First-principles data

DFT-r2SCAN run on tetragonal Mn5GeB2(0 0 1) (space group I4/mcm, #140) finished: DFT-r2SCAN N2 adsorption energy = -0.07 eV